Compound; Symmetry; System; Functional; Remark; Result
CsKRb2Li4Te4; I4mm; +1.5% biaxial strain in the (001) plane, other dimensions held; HSE06; -; calculated VBM–CBM gap 3.01 eV
titanium monotelluride; #62; -; TPSS; doubtful: it includes the strain energy of another functional's geometry; formation energy -0.72 eV per atom
PdNb2S4Se2; C2/m; -; HSE06+D3(BJ); -; calculated VBM–CBM gap 0.00 eV
Sc3C2; R-3m; on the lattice of Sc3N2; r2SCAN; -; "mean nearest-neighbour (NN) spacing 2.171 Å; average distance from the C site to its 6 nearest neighbors 2.231 Å"
Rb2NaTlI4; #10; -; SevenNet-0+D3(BJ) (machine-learned potential); -; "shear modulus (VRH average) 5.48 GPa; aggregate Young's modulus Y (VRH) 14.45 GPa; Poisson's ratio νH in the Hill approximation 0.317; aggregate compressional wave velocity VP 2.165 km s⁻¹; speed of sound (shear waves, polycrystal) 1.120 km s⁻¹; elastic Debye temperature θD 106.5 K"
AlB2-type zirconium diboride; #191; -2.4% axial strain in the [1-100] direction; HSE06; -; lowest zone-center optical phonon frequency (negative if imaginary) 464.6 cm^-1
tetragonal silicon disulfide; -; -; PET-OMAD-S (machine-learned potential); -; "shear modulus (VRH average) 14.91 GPa; aggregate Young's modulus Y (VRH) 37.01 GPa; elastic stiffness coefficient c11 49.48 GPa; elastic stiffness coefficient c12 -5.25 GPa; elastic stiffness coefficient c13 26.57 GPa; elastic stiffness coefficient c33 46.02 GPa"
NbPtS3Se; #156; -; rVV10+SOC; -; density of states N(E) averaged over approximately EF ± 0.2 eV 0.741 states/eV per atom
BaAs2P; C2/m; -; HSE06; -; calculated direct gap Eg,dir 1.526 eV
Hg3Zn3Se3STe2; #8; -; Stillinger-Weber (force field); -; bulk modulus K 61 GPa
ScNi4Al; #65; -; r2SCAN+rVV10; doubtful: it includes the strain energy of another functional's geometry; formation energy -0.48 eV per atom
L12 VPd3; -; under biaxial strain of +2.4% in the (111) plane; r2SCAN+rVV10; not the ground state; "density of states N(E) averaged over approximately EF ± 0.2 eV 1.245 states/eV per atom; ⟨vF⟩ 2.359 10⁵ m/s; spin polarization P close to the Fermi level 76.69 %; largest local magnetic moment (spin contribution) 1.725 Bohr magnetons"
zinc-blende gallium antimonide; #216; -; PBEsol; -; V/N 28.6 Å³/atom
YCo2Ge2; #139; -; PBEsol; -; lowest zone-center optical phonon frequency (negative if imaginary) 145.0 cm^-1
CdPb5S2Se4; #1; -; r2SCAN; doubtful; reciprocal of the direction-averaged inverse hole effective mass 0.196 m₀
Sn4Ge2Si3C3; Cm; -; HSE06; -; calculated VBM–CBM gap 0.00 eV
YNi4Sn; #65; -; HSE12; -; calculated VBM–CBM gap 0.00 eV
Sc3AlN4; I4/mmm; -; PBEsol; without LO-TO splitting; top zone-centre optical mode 596 cm^-1
LaAuSi; #47; at the lattice parameters of LaZnSi; r2SCAN; -; "mean nearest-neighbour (NN) spacing 2.653 Å; average distance from the Au site to its 3 nearest neighbors 2.480 Å"
CsSnSb; #156; -; M06-SX; -; calculated direct gap Eg,dir 0.517 eV
LaSc3InN5; #44; at the lattice parameters of YSc3InN5; HSE06; -; calculated VBM–CBM gap 1.05 eV
AlGaTe3; #36; -; rVV10; -; V/N 30.4 Å³/atom
MgHgPb2P4; #82; -; r2SCANh; -; calculated VBM–CBM gap 0.31 eV
BaZnGa; #129; -; PBEsol; -; "shear modulus (VRH average) 17.12 GPa; aggregate Young's modulus Y (VRH) 42.45 GPa; elastic stiffness coefficient c11 72.73 GPa; elastic stiffness coefficient c12 6.64 GPa; elastic stiffness coefficient c13 16.86 GPa; elastic stiffness coefficient c33 31.37 GPa"
SnPbGe2; Pmc21; +0.8% biaxial strain in the (001) plane; r2SCAN; -; "density of states N(E) averaged over approximately EF ± 0.2 eV 0.065 states/eV per atom; strain energy Es 1.334 meV per atom; average in-plane stress (tensile positive) 0.887 GPa"
Ga4AlP2N2Sb; #44; -; HSE06; -; formation energy -0.29 eV per atom
Ba2Rh2Zn; #166; -; r2SCAN; -; lowest zone-center optical phonon frequency (negative if imaginary) 26.98 cm^-1
SmYO2Br2; #74; under biaxial strain of +0.5% in the (001) plane; rVV10; -; largest local magnetic moment (spin contribution) 4.952 Bohr magnetons
ZrIr2Ga; I4/mmm; on the lattice of TiIr2Ga; HSE06; -; calculated VBM–CBM gap 0.00 eV
Lu2AsBi; #166; under biaxial strain of +2.4% in the (0001) plane; r2SCAN; doubtful; lowest zone-center optical phonon frequency (negative if imaginary) 80.75 cm^-1
CsInH4; F-43m; -; PET-OMAD-S (machine-learned potential); without LO-TO splitting; top zone-centre optical mode 1636 cm^-1
ordered AlP0.5Sb0.5; #156; +1.5% axial strain in the [11-20] direction; r2SCAN; -; V/N 24.9 Å³/atom